First-principles data

a-InGaZnO (In:Ga:Zn = 2:3:1), O atom (bonded to 2 In, 1 Ga and 1 Zn; 3.89 Å from the defect) at interstitial H (charge +1; as a hydroxyl; nearest metals Zn at 2.5 Å, In at 2.7 Å, Zn at 2.7 Å, In at 2.8 Å and Ga at 3.1 Å); r2SCAN (remark: not checked against measurements; a learned potential made the glass; includes a lasting rearrangement of the glass; without the cell's charged background, about 0.2 eV higher per unit of positive charge; with the core hole its sign may differ); initial-state oxygen 1s core-electron binding energy minus its mean value in the film without defects: 0.12 eV; ΔE_B(O 1s, initial state) with respect to the same site in the defect-free cell: -0.11 eV
amorphous In-Ga-Zn oxide (In:Ga:Zn = 4:1:1), O atom (bonded to 1 In, 1 Ga and 1 Zn; 3.16 Å from the defect) at an O vacancy (charge 0; the missing O was bonded to 2 In and 1 Ga; nearest metals In at 1.3 Å, In at 1.9 Å, Ga at 2.6 Å, Zn at 3.1 Å and In at 3.9 Å); r2SCAN (remark: not checked against measurements; a learned potential made the glass; with the core hole its sign may differ); initial-state oxygen 1s core-electron binding energy minus its mean value in the film without defects: -0.19 eV; ΔE_B(O 1s, initial state) with respect to the same site in the defect-free cell: 0.02 eV
amorphous In-Ga-O with In:Ga = 2:1, O atom (bonded to 3 In; 3.52 Å from the defect) at interstitial H (charge -1; as H on metal; nearest metals In at 1.9 Å, In at 1.9 Å, Ga at 2.3 Å, In at 3.2 Å and Ga at 3.3 Å); r2SCAN (remark: not checked against measurements; a learned potential made the glass; usually not the lowest form at this charge; without the cell's charged background, about 0.2 eV higher per unit of positive charge; with the core hole its sign may differ); initial-state oxygen 1s core-electron binding energy minus its mean value in the film without defects: -0.63 eV; ΔE_B(O 1s, initial state) with respect to the same site in the defect-free cell: 0.00 eV
amorphous In-Ga-O with In:Ga = 1:2, O atom (bonded to 1 In and 2 Ga; 2.81 Å from the defect) at interstitial H (charge +1; as a hydroxyl; nearest metals Ga at 2.5 Å, In at 2.9 Å, In at 2.9 Å, Ga at 3.0 Å and Ga at 3.2 Å); r2SCAN (remark: not checked against measurements; a learned potential made the glass; the structure isn't a minimum in HSE06; without the cell's charged background, about 0.2 eV higher per unit of positive charge; with the core hole its sign may differ); initial-state oxygen 1s core-electron binding energy minus its mean value in the film without defects: -0.10 eV; ΔE_B(O 1s, initial state) with respect to the same site in the defect-free cell: 0.02 eV
amorphous Ga-Zn-O with Ga:Zn = 5:1, O atom (bonded to 2 Ga and 1 Zn; 3.76 Å from the defect) at interstitial H (charge +1; as a hydroxyl; nearest metals Ga at 2.4 Å, Ga at 2.4 Å, Ga at 2.8 Å, Zn at 2.9 Å and Ga at 3.0 Å); r2SCAN (remark: not checked against measurements; a learned potential made the glass; without the cell's charged background, about 0.2 eV higher per unit of positive charge; with the core hole its sign may differ); initial-state oxygen 1s core-electron binding energy minus its mean value in the film without defects: 0.28 eV; ΔE_B(O 1s, initial state) with respect to the same site in the defect-free cell: -0.02 eV
amorphous In-Ga oxide (In:Ga = 1:1), O atom (bonded to 3 Ga; 2.65 Å from the defect) at an O vacancy with one H 3.0 Å away (charge +1; as H on metal; the missing O was bonded to 2 In and 2 Ga; the metals nearest to the vacant site are In at 2.2 Å, Ga at 2.4 Å, Ga at 2.4 Å, In at 2.8 Å and Ga at 3.4 Å); r2SCAN (remark: not checked against measurements; a learned potential made the glass; without the cell's charged background, about 0.2 eV higher per unit of positive charge; with the core hole its sign may differ); initial-state oxygen 1s core-electron binding energy minus its mean value in the film without defects: 0.10 eV; ΔE_B(O 1s, initial state) with respect to the same site in the defect-free cell: -0.26 eV
a-InGaZnO (In:Ga:Zn = 3:1:1), O atom (bonded to 3 In; 2.96 Å from the defect) at an O vacancy holding two H (charge +2; as one H on metal and a hydroxyl; the missing O was bonded to 1 In and 2 Ga; nearest metals Ga at 1.9 Å, Ga at 2.2 Å, In at 2.8 Å, In at 3.4 Å and In at 3.5 Å); r2SCAN (remark: not checked against measurements; a learned potential made the glass; without the cell's charged background, about 0.2 eV higher per unit of positive charge; with the core hole its sign may differ); initial-state oxygen 1s core-electron binding energy minus its mean value in the film without defects: -0.03 eV; ΔE_B(O 1s, initial state) with respect to the same site in the defect-free cell: 0.17 eV
a-InGaZnO (In:Ga:Zn = 3:2:1), O atom (bonded to 3 In and 1 Zn; 3.05 Å from the defect) at interstitial H (charge -1; as H on metal; nearest metals Zn at 1.7 Å, In at 1.8 Å, In at 2.6 Å, In at 3.3 Å and Ga at 3.7 Å); r2SCAN (remark: not checked against measurements; a learned potential made the glass; usually not the lowest form at this charge; without the cell's charged background, about 0.2 eV higher per unit of positive charge; with the core hole its sign may differ); initial-state oxygen 1s core-electron binding energy minus its mean value in the film without defects: 0.20 eV; ΔE_B(O 1s, initial state) with respect to the same site in the defect-free cell: -0.05 eV
amorphous InGaZnO₄ generated with a cooling rate of 3 K/ps, O atom (bonded to 2 Ga and 1 Zn; 2.67 Å from the defect) at an O vacancy with one H 2.2 Å away (charge -1; as H on metal; the missing O was bonded to 2 Ga and 1 Zn; the metals nearest to the vacant site are Ga at 1.6 Å, Ga at 1.6 Å, Zn at 2.1 Å, Ga at 3.2 Å and Zn at 3.4 Å); r2SCAN (remark: not checked against measurements; a learned potential made the glass; metals trap two of the electrons, and in HSE06 such forms are almost never as stable as charge +1; without the cell's charged background, about 0.2 eV higher per unit of positive charge; with the core hole its sign may differ); initial-state oxygen 1s core-electron binding energy minus its mean value in the film without defects: -0.37 eV; ΔE_B(O 1s, initial state) with respect to the same site in the defect-free cell: -0.18 eV
amorphous Ga-Zn-O with Ga:Zn = 1:1, O atom (bonded to 2 Ga and 1 Zn; 3.54 Å from the defect) at an O vacancy with one H 3.9 Å away (charge -1; as H on metal; the missing O was bonded to 3 Ga; the metals nearest to the vacant site are Ga at 1.3 Å, Ga at 1.5 Å, Zn at 1.8 Å, Zn at 3.2 Å and Zn at 3.3 Å); r2SCAN (remark: not checked against measurements; a learned potential made the glass; metals trap two of the electrons; without the cell's charged background, about 0.2 eV higher per unit of positive charge; with the core hole its sign may differ); initial-state oxygen 1s core-electron binding energy minus its mean value in the film without defects: -0.20 eV; ΔE_B(O 1s, initial state) with respect to the same site in the defect-free cell: -0.12 eV
a-InGaZnO (In:Ga:Zn = 2:1:2), O atom (bonded to 2 In and 1 Zn; 3.01 Å from the defect) at interstitial H (charge -1; as H on metal; nearest metals Zn at 1.6 Å, In at 2.1 Å, In at 2.6 Å, In at 3.0 Å and In at 3.4 Å); r2SCAN (remark: not checked against measurements; a learned potential made the glass; usually not the lowest form at this charge; without the cell's charged background, about 0.2 eV higher per unit of positive charge; with the core hole its sign may differ); initial-state oxygen 1s core-electron binding energy minus its mean value in the film without defects: -0.42 eV; ΔE_B(O 1s, initial state) with respect to the same site in the defect-free cell: -0.20 eV
a-InGaZnO (In:Ga:Zn = 1:4:1), O atom (bonded to 2 Ga and 1 Zn; 2.84 Å from the defect) at an O vacancy holding two H (charge +2; as one H on metal and a hydroxyl; the missing O was bonded to 1 In, 1 Ga and 1 Zn; nearest metals Ga at 2.1 Å, Zn at 2.2 Å, In at 2.7 Å, Ga at 2.8 Å and Zn at 3.1 Å); r2SCAN (remark: not checked against measurements; a learned potential made the glass; without the cell's charged background, about 0.2 eV higher per unit of positive charge; with the core hole its sign may differ); initial-state oxygen 1s core-electron binding energy minus its mean value in the film without defects: 0.18 eV; ΔE_B(O 1s, initial state) with respect to the same site in the defect-free cell: 0.14 eV
a-InGaZnO (In:Ga:Zn = 1:3:2), O atom (bonded to 1 In, 1 Ga and 1 Zn; 2.67 Å from the defect) at an O vacancy holding one H (charge -1; as H on metal; the missing O was bonded to 2 Ga and 1 Zn; nearest metals Ga at 1.5 Å, Ga at 1.7 Å, Zn at 2.3 Å, Ga at 3.2 Å and Ga at 3.3 Å); r2SCAN (remark: not checked against measurements; a learned potential made the glass; metals trap two of the electrons, and in HSE06 such forms are almost never as stable as charge +1; without the cell's charged background, about 0.2 eV higher per unit of positive charge; with the core hole its sign may differ); initial-state oxygen 1s core-electron binding energy minus its mean value in the film without defects: -0.29 eV; ΔE_B(O 1s, initial state) with respect to the same site in the defect-free cell: -0.24 eV
amorphous In-Zn oxide (In:Zn = 1:3), O atom (neighbours Zn at 1.90 Å (which has 4 O), Zn at 1.95 Å (4 O), Zn at 2.01 Å (4 O), In at 2.16 Å (5 O)), defect-free, quenched sample 7; r2SCAN (remark: not checked against measurements; a learned potential made the glass); initial-state oxygen 1s core-electron binding energy minus its mean value in the film without defects: 0.12 eV
am-Ga₂O₃, O atom (neighbours Ga at 1.84 Å (which has 4 O), Ga at 1.91 Å (4 O), Ga at 2.01 Å (3 O); 2.95 Å from the defect) at an O vacancy (charge 0; the missing O was bonded to 3 Ga; nearest metals Ga at 1.4 Å, Ga at 1.5 Å, Ga at 2.3 Å, Ga at 3.3 Å and Ga at 3.3 Å); r2SCAN (remark: not checked against measurements; a learned potential made the glass; with the core hole its sign may differ); initial-state oxygen 1s core-electron binding energy minus its mean value in the film without defects: 0.56 eV; ΔE_B(O 1s, initial state) with respect to the same site in the defect-free cell: 1.02 eV
amorphous In-Zn-O with In:Zn = 1:5, O atom (bonded to 4 Zn; 3.22 Å from the defect) at an O vacancy holding one H (charge +1; as H on metal; the missing O was bonded to 4 Zn; nearest metals Zn at 1.9 Å, Zn at 2.0 Å, Zn at 2.1 Å, Zn at 2.1 Å and Zn at 3.5 Å); r2SCAN (remark: not checked against measurements; a learned potential made the glass; without the cell's charged background, about 0.2 eV higher per unit of positive charge; with the core hole its sign may differ); initial-state oxygen 1s core-electron binding energy minus its mean value in the film without defects: 0.14 eV; ΔE_B(O 1s, initial state) with respect to the same site in the defect-free cell: 0.17 eV
a-InGaZnO (In:Ga:Zn = 2:1:3), O atom (bonded to 3 In and 1 Zn; 3.07 Å from the defect) at an O vacancy (charge +2; the missing O was bonded to 2 In and 2 Zn; nearest metals Zn at 1.8 Å, In at 2.6 Å, Zn at 2.6 Å, In at 2.7 Å and In at 3.4 Å); r2SCAN (remark: not checked against measurements; a learned potential made the glass; includes a lasting rearrangement of the glass; without the cell's charged background, about 0.2 eV higher per unit of positive charge; with the core hole its sign may differ); initial-state oxygen 1s core-electron binding energy minus its mean value in the film without defects: 0.37 eV; ΔE_B(O 1s, initial state) with respect to the same site in the defect-free cell: -0.37 eV
a-InGaZnO (In:Ga:Zn = 5:1:6), O atom (bonded to 1 In, 1 Ga and 1 Zn; to 2 In, 1 Ga and 1 Zn without the defect; 1.80 Å from the defect) at interstitial H (charge -1; as a hydroxyl; nearest metals Ga at 2.4 Å, In at 2.5 Å, Ga at 2.5 Å, Zn at 2.6 Å and Zn at 2.6 Å); r2SCAN (remark: not checked against measurements; a learned potential made the glass; it may ionize in a larger cell; metals trap two of the electrons, and in HSE06 such forms are almost never as stable as charge +1; includes a lasting rearrangement of the glass; without the cell's charged background, about 0.2 eV higher per unit of positive charge; with the core hole its sign may differ); initial-state oxygen 1s core-electron binding energy minus its mean value in the film without defects: -0.29 eV; ΔE_B(O 1s, initial state) with respect to the same site in the defect-free cell: -0.40 eV
amorphous In-Ga-O with In:Ga = 1:5, O atom (bonded to 1 In and 2 Ga; 2.86 Å from the defect) at an O vacancy (charge 0; the missing O was bonded to 3 Ga; nearest metals Ga at 1.9 Å, Ga at 2.2 Å, Ga at 2.4 Å, Ga at 2.6 Å and Ga at 3.9 Å); r2SCAN (remark: not checked against measurements; a learned potential made the glass; with the core hole its sign may differ); initial-state oxygen 1s core-electron binding energy minus its mean value in the film without defects: -0.01 eV; ΔE_B(O 1s, initial state) with respect to the same site in the defect-free cell: 0.49 eV
amorphous In-Zn oxide (In:Zn = 2:1), O atom (bonded to 2 In and 1 Zn; 3.01 Å from the defect) at an O vacancy (charge 0; the missing O was bonded to 3 In; nearest metals In at 1.6 Å, In at 2.0 Å, In at 2.4 Å, Zn at 3.1 Å and In at 3.5 Å); r2SCAN (remark: not checked against measurements; a learned potential made the glass; with the core hole its sign may differ); initial-state oxygen 1s core-electron binding energy minus its mean value in the film without defects: -0.26 eV; ΔE_B(O 1s, initial state) with respect to the same site in the defect-free cell: 0.34 eV
amorphous In-Zn-O with In:Zn = 1:2, O atom (bonded to 2 In and 2 Zn; 2.88 Å from the defect) at interstitial H (charge -1; as H on metal; nearest metals Zn at 1.7 Å, Zn at 1.8 Å, In at 2.9 Å, Zn at 3.0 Å and Zn at 3.2 Å); r2SCAN (remark: not checked against measurements; a learned potential made the glass; usually not the lowest form at this charge; without the cell's charged background, about 0.2 eV higher per unit of positive charge; with the core hole its sign may differ); initial-state oxygen 1s core-electron binding energy minus its mean value in the film without defects: 0.51 eV; ΔE_B(O 1s, initial state) with respect to the same site in the defect-free cell: -0.04 eV
amorphous In-Ga-O with In:Ga = 3:1, O atom (bonded to 3 In and 1 Ga; 3.00 Å from the defect) at interstitial H (charge -1; as a hydroxyl; nearest metals In at 2.6 Å, In at 2.6 Å, In at 2.7 Å, In at 2.7 Å and In at 3.1 Å); r2SCAN (remark: not checked against measurements; a learned potential made the glass; metals trap two of the electrons, and in HSE06 such forms are almost never as stable as charge +1; includes a lasting rearrangement of the glass; without the cell's charged background, about 0.2 eV higher per unit of positive charge; with the core hole its sign may differ); initial-state oxygen 1s core-electron binding energy minus its mean value in the film without defects: 0.25 eV; ΔE_B(O 1s, initial state) with respect to the same site in the defect-free cell: 0.08 eV
a-InGaZnO (In:Ga:Zn = 1:1:2), O atom (bonded to 1 In, 2 Ga and 1 Zn; 3.14 Å from the defect) at interstitial H (charge -1; as H on metal; nearest metals Zn at 1.7 Å, Ga at 1.7 Å, Zn at 2.6 Å, Ga at 3.2 Å and In at 3.3 Å); r2SCAN (remark: not checked against measurements; a learned potential made the glass; usually not the lowest form at this charge; includes a lasting rearrangement of the glass; without the cell's charged background, about 0.2 eV higher per unit of positive charge; with the core hole its sign may differ); initial-state oxygen 1s core-electron binding energy minus its mean value in the film without defects: 0.07 eV; ΔE_B(O 1s, initial state) with respect to the same site in the defect-free cell: -0.07 eV
amorphous In-Zn oxide (In:Zn = 1:1), O atom (bonded to 3 In and 1 Zn; 2.83 Å from the defect) at an O vacancy (charge 0; the missing O was bonded to 2 In and 2 Zn; nearest metals In at 1.4 Å, Zn at 1.7 Å, In at 2.6 Å, Zn at 2.7 Å and Zn at 3.0 Å); r2SCAN (remark: not checked against measurements; a learned potential made the glass; it may ionize in a larger cell; with the core hole its sign may differ); initial-state oxygen 1s core-electron binding energy minus its mean value in the film without defects: 0.19 eV; ΔE_B(O 1s, initial state) with respect to the same site in the defect-free cell: 0.07 eV